Relaxed structures from a DFT study of N on O's site next to W on Hf's site in HfZrO4 (Pc); polar orthorhombic phase, Hf and Zr in alternate (001) planes, at a 3-fold site of O

They can include metastable forms, forms that only their symmetry keeps from distorting, and reference structures, such as a clean host or a free molecule. Many lattices were held, and may come from another functional. Learned potentials proposed many of the starting structures, and made any amorphous part.

A supercell with the defect (15 Hf, 1 N, 63 O, 1 W and 16 Zr atoms, charge +3), relaxed in r2SCAN:
96
Lattice="10.5309 0 -0.0159 -0.0154 5.0511 10.1562 5.2654 -10.1022 -0.008" pbc="T T T"
Hf 13.34 -6.213 -0.003
Hf 10.72 -3.904 0.004
Hf 2.819 -1.173 0.014
O 6.692 -0.163 1.234
O 9.319 0.188 1.247
O 6.697 -5.256 1.283
O 11.951 -5.237 1.256
O 4.067 -4.857 1.299
O 9.313 -4.863 1.253
O 1.433 -0.192 1.279
O 4.055 0.217 1.257
O 6.056 -2.85 1.699
O 5.975 -7.933 1.79
O 11.24 -7.922 1.781
O 8.594 -7.233 1.786
O 13.874 -7.195 1.809
O 11.245 -2.881 1.811
O 3.399 -2.18 1.841
O 8.595 -2.167 1.802
Zr 5.194 -1.154 2.417
Zr 5.116 -6.255 2.527
Zr 10.379 -6.245 2.521
Zr 7.783 -3.886 2.451
Zr 13.006 -3.848 2.527
Zr 10.371 -1.174 2.516
Zr 2.492 1.166 2.547
Zr 7.751 1.2 2.518
O 11.764 -5.236 3.82
O 9.09 -4.867 3.811
O 1.188 -0.166 3.842
O 6.53 -0.182 3.785
O 3.881 -0.037 3.839
O 9.153 0.238 3.805
O 6.452 -5.178 3.886
O 3.901 -4.75 3.962
N 5.462 -2.581 4.218
O 7.17 -7.905 4.339
O 9.792 -7.318 4.301
O 15.068 -7.185 4.347
O 12.489 -2.808 4.33
O 9.693 -2.234 4.327
O 6.908 -2.739 4.378
O 7.173 2.173 4.364
Hf 8.141 -6.271 5.066
Hf 13.295 -6.263 5.088
Hf 10.72 -3.864 5.072
Hf 8.123 -1.055 5.09
Hf 5.436 1.123 5.069
Hf 10.687 1.227 5.056
W 5.426 -4.139 5.228
Hf 2.66 -1.093 5.157
O 6.722 -5.231 6.296
O 11.997 -5.192 6.346
O 9.367 -4.872 6.326
O 14.651 -4.925 6.342
O 6.64 -0.233 6.338
O 9.291 0.211 6.324
O 11.91 -0.142 6.354
O 4.022 0.187 6.356
O 5.896 -3.03 6.833
O 11.234 -2.823 6.839
O 3.378 -2.224 6.764
O 5.943 2.167 6.84
O 8.559 -2.165 6.85
O 0.69 2.175 6.892
O 3.316 2.902 6.887
O 8.573 2.885 6.901
Zr 10.391 -6.243 7.622
Zr 7.78 -3.86 7.634
Zr 12.984 -3.829 7.646
Zr 5.09 -1.211 7.615
Zr 10.341 -1.165 7.63
Zr 7.7 1.185 7.623
Zr 2.483 1.212 7.657
Zr 10.374 3.776 7.721
O 6.496 -5.248 8.891
O 11.732 -5.216 8.889
O 9.113 -4.872 8.894
O 14.362 -4.882 8.873
O 6.465 -0.196 8.897
O 11.746 -0.186 8.89
O 3.848 0.158 8.9
O 9.102 0.19 8.891
O 7.129 -2.842 9.379
O 12.405 -2.828 9.404
O 4.495 -2.23 9.395
O 9.762 -2.199 9.398
O 1.884 2.203 9.449
O 7.146 2.203 9.387
O 4.514 2.843 9.425
O 9.785 2.845 9.474
Hf 5.426 -3.89 10.141
Hf 10.68 -3.855 10.132
Hf 8.045 -1.186 10.138
Hf 5.424 1.169 10.146
Hf 8.04 3.876 10.139

A supercell with the defect (15 Hf, 1 N, 63 O, 1 W and 16 Zr atoms, charge +3), relaxed in HSE06:
96
Lattice="10.5309 0 -0.0159 -0.0154 5.0511 10.1562 5.2654 -10.1022 -0.008" pbc="T T T"
Hf 5.437 -8.937 -0.007
Hf 10.691 -8.9 -0.014
Hf 8.057 -6.245 -0.01
Hf 13.336 -6.216 0.006
Hf 5.437 -3.876 0
Hf 10.72 -3.897 0.016
Hf 2.816 -1.178 0.021
Hf 8.051 -1.179 -0.007
O 6.699 -0.156 1.246
O 6.709 -5.246 1.29
O 11.962 -5.223 1.265
O 4.077 -4.87 1.306
O 9.323 -4.873 1.261
O 1.442 -0.182 1.285
O 4.064 0.206 1.262
O 9.328 0.176 1.253
O 6.073 -2.837 1.69
O 5.987 -7.919 1.778
O 11.252 -7.907 1.771
O 8.607 -7.25 1.774
O 13.888 -7.212 1.794
O 11.26 -2.863 1.801
O 3.414 -2.194 1.83
O 8.611 -2.185 1.789
Zr 5.195 -1.156 2.422
Zr 5.114 -6.26 2.533
Zr 10.378 -6.249 2.532
Zr 7.791 -3.889 2.453
Zr 13.004 -3.841 2.538
Zr 10.366 -1.175 2.527
Zr 7.747 1.206 2.531
Zr 2.491 1.165 2.553
O 11.753 -5.222 3.823
O 9.078 -4.884 3.809
O 1.176 -0.155 3.846
O 6.518 -0.175 3.792
O 3.867 -0.053 3.838
O 9.139 0.226 3.81
O 6.441 -5.179 3.89
O 3.897 -4.751 3.97
N 5.478 -2.599 4.206
O 7.164 -7.9 4.326
O 12.43 -7.914 4.34
O 9.785 -7.33 4.288
O 15.058 -7.196 4.328
O 12.484 -2.795 4.318
O 9.687 -2.243 4.314
O 6.899 -2.744 4.367
Hf 8.143 -6.281 5.074
Hf 13.298 -6.262 5.097
Hf 10.72 -3.859 5.085
Hf 8.123 -1.061 5.103
Hf 5.439 1.129 5.081
Hf 10.684 1.234 5.063
W 5.436 -4.136 5.227
Hf 2.652 -1.092 5.169
O 6.742 -5.207 6.291
O 9.384 -4.886 6.332
O 14.676 -4.935 6.34
O 6.652 -0.22 6.347
O 9.299 0.198 6.329
O 12.014 -5.177 6.353
O 11.916 -0.128 6.362
O 4.029 0.177 6.36
O 5.905 -3.017 6.817
O 11.244 -2.805 6.828
O 3.382 -2.232 6.759
O 8.57 -2.179 6.842
O 5.957 2.183 6.829
O 0.703 2.196 6.878
O 3.33 2.884 6.878
O 8.585 2.869 6.885
Zr 10.389 -6.247 7.633
Zr 7.775 -3.856 7.643
Zr 5.083 -1.213 7.622
Zr 10.337 -1.166 7.641
Zr 7.698 1.188 7.634
Zr 12.98 -3.821 7.657
Zr 2.478 1.214 7.664
Zr 10.368 3.772 7.729
O 6.478 -5.236 8.891
O 11.716 -5.202 8.894
O 9.095 -4.885 8.895
O 14.344 -4.896 8.873
O 6.447 -0.184 8.901
O 11.729 -0.172 8.895
O 3.831 0.148 8.902
O 9.084 0.175 8.894
O 7.118 -2.832 9.365
O 12.392 -2.815 9.392
O 4.483 -2.243 9.377
O 9.75 -2.212 9.383
O 1.872 2.216 9.433
O 7.134 2.216 9.371
O 4.504 2.833 9.415
O 9.771 2.831 9.456

A supercell with the defect (15 Hf, 1 N, 63 O, 1 W and 16 Zr atoms, charge +3), relaxed in PBEsol:
96
Lattice="10.5309 0 -0.0159 -0.0154 5.0511 10.1562 5.2654 -10.1022 -0.008" pbc="T T T"
Hf 13.341 -6.214 -0.003
Hf 10.722 -3.905 0.001
Hf 2.82 -1.173 0.013
O 6.691 -0.163 1.241
O 6.696 -5.256 1.287
O 11.951 -5.236 1.263
O 4.067 -4.859 1.307
O 9.314 -4.865 1.257
O 1.431 -0.191 1.286
O 4.051 0.218 1.263
O 9.318 0.186 1.255
O 6.062 -2.847 1.698
O 5.98 -7.928 1.787
O 11.244 -7.919 1.779
O 8.598 -7.235 1.784
O 13.88 -7.2 1.808
O 11.251 -2.877 1.806
O 3.405 -2.185 1.837
O 8.602 -2.173 1.799
Zr 7.783 -3.891 2.447
Zr 5.192 -1.153 2.416
Zr 5.116 -6.253 2.528
Zr 10.377 -6.244 2.52
Zr 13.003 -3.849 2.526
Zr 10.369 -1.173 2.516
Zr 2.489 1.165 2.545
Zr 7.748 1.199 2.518
O 11.763 -5.237 3.823
O 9.093 -4.864 3.812
O 1.185 -0.166 3.845
O 6.528 -0.186 3.789
O 3.88 -0.039 3.842
O 9.153 0.241 3.808
O 6.458 -5.179 3.887
O 3.899 -4.746 3.967
N 5.477 -2.589 4.196
O 7.172 -7.909 4.334
O 9.794 -7.315 4.296
O 15.07 -7.179 4.343
O 12.486 -2.81 4.326
O 9.693 -2.23 4.323
O 6.906 -2.74 4.367
O 7.174 2.169 4.359
Hf 8.141 -6.27 5.063
Hf 13.295 -6.263 5.089
Hf 10.721 -3.864 5.07
Hf 8.126 -1.052 5.089
Hf 5.436 1.123 5.067
Hf 10.688 1.23 5.055
W 5.424 -4.139 5.231
Hf 2.657 -1.094 5.16
O 6.72 -5.232 6.305
O 9.364 -4.871 6.331
O 6.639 -0.232 6.345
O 9.29 0.212 6.331
O 11.992 -5.191 6.353
O 14.644 -4.928 6.352
O 11.908 -0.139 6.361
O 4.021 0.185 6.364
O 5.898 -3.022 6.827
O 11.238 -2.819 6.837
O 3.38 -2.227 6.766
O 8.563 -2.168 6.848
O 5.945 2.171 6.836
O 0.693 2.178 6.891
O 3.32 2.898 6.883
O 8.575 2.881 6.9
Zr 10.388 -6.24 7.618
Zr 7.775 -3.861 7.631
Zr 12.98 -3.83 7.646
Zr 5.087 -1.207 7.615
Zr 10.335 -1.164 7.628
Zr 7.694 1.183 7.62
Zr 2.48 1.212 7.657
Zr 10.37 3.777 7.721
O 6.493 -5.248 8.895
O 11.73 -5.218 8.893
O 9.109 -4.871 8.895
O 14.359 -4.881 8.878
O 6.462 -0.196 8.9
O 11.745 -0.189 8.892
O 3.847 0.16 8.904
O 9.099 0.191 8.893
O 7.129 -2.844 9.371
O 12.405 -2.831 9.401
O 4.496 -2.228 9.39
O 9.762 -2.197 9.392
O 1.885 2.201 9.443
O 7.146 2.2 9.382
O 4.514 2.847 9.419
O 9.785 2.846 9.47
Hf 5.425 -3.891 10.14
Hf 10.679 -3.855 10.131
Hf 8.045 -1.186 10.135
Hf 5.424 1.171 10.145
Hf 8.039 3.875 10.14

A supercell with the defect (15 Hf, 1 N, 63 O, 1 W and 16 Zr atoms, charge +3), relaxed in RPBE:
96
Lattice="10.5309 0 -0.0159 -0.0154 5.0511 10.1562 5.2654 -10.1022 -0.008" pbc="T T T"
Hf 13.343 -6.211 -0.011
Hf 10.723 -3.907 -0.01
Hf 2.821 -1.173 0.004
O 9.301 -4.851 1.248
O 6.683 -0.171 1.227
O 9.306 0.201 1.244
O 6.683 -5.268 1.281
O 11.937 -5.249 1.253
O 4.056 -4.845 1.298
O 1.42 -0.204 1.275
O 4.042 0.23 1.255
O 6.044 -2.859 1.711
O 5.965 -7.943 1.811
O 11.229 -7.932 1.799
O 8.582 -7.222 1.808
O 13.862 -7.181 1.834
O 11.234 -2.891 1.828
O 8.582 -2.153 1.821
O 3.388 -2.168 1.861
Zr 7.776 -3.885 2.442
Zr 5.191 -1.154 2.408
Zr 5.113 -6.252 2.522
Zr 10.374 -6.24 2.509
Zr 13.001 -3.85 2.515
Zr 10.367 -1.17 2.504
Zr 2.49 1.16 2.538
Zr 7.748 1.197 2.505
O 11.771 -5.252 3.81
O 9.096 -4.845 3.804
O 1.197 -0.184 3.831
O 6.538 -0.193 3.773
O 3.893 -0.025 3.833
O 9.164 0.254 3.795
O 6.462 -5.181 3.877
O 3.904 -4.74 3.949
N 5.455 -2.563 4.219
O 9.814 -7.291 4.316
O 12.505 -2.832 4.343
O 9.706 -2.217 4.336
O 7.194 -7.929 4.353
O 15.091 -7.162 4.367
O 6.906 -2.745 4.387
O 7.194 2.148 4.38
Hf 10.692 1.225 5.048
Hf 8.139 -6.266 5.056
Hf 13.291 -6.265 5.078
Hf 10.719 -3.866 5.059
Hf 2.669 -1.1 5.145
Hf 8.124 -1.049 5.078
Hf 5.435 1.123 5.059
W 5.414 -4.137 5.222
O 6.701 -5.249 6.301
O 11.974 -5.208 6.342
O 9.346 -4.857 6.323
O 14.621 -4.911 6.343
O 6.628 -0.245 6.335
O 11.902 -0.158 6.347
O 9.281 0.226 6.323
O 4.013 0.193 6.354
O 5.887 -3.035 6.849
O 3.374 -2.22 6.779
O 11.224 -2.837 6.857
O 8.55 -2.155 6.865
O 0.681 2.159 6.915
O 5.931 2.155 6.859
O 3.305 2.912 6.902
O 8.562 2.898 6.922
Zr 10.388 -6.238 7.608
Zr 7.778 -3.864 7.622
Zr 12.978 -3.837 7.634
Zr 5.09 -1.209 7.608
Zr 10.339 -1.163 7.619
Zr 2.483 1.206 7.644
Zr 7.699 1.181 7.612
Zr 10.371 3.783 7.705
O 6.51 -5.265 8.883
O 11.744 -5.234 8.879
O 9.125 -4.856 8.884
O 14.375 -4.864 8.865
O 6.479 -0.213 8.888
O 11.76 -0.205 8.877
O 3.861 0.172 8.89
O 9.115 0.207 8.881
O 7.152 -2.864 9.393
O 12.428 -2.851 9.417
O 4.518 -2.207 9.414
O 9.785 -2.175 9.413
O 7.171 2.177 9.403
O 4.537 2.866 9.437
O 1.912 2.174 9.467
O 9.812 2.87 9.488
Hf 5.429 -3.893 10.132
Hf 10.682 -3.857 10.122
Hf 8.047 -1.183 10.13
Hf 5.426 1.166 10.135
Hf 8.043 3.877 10.128
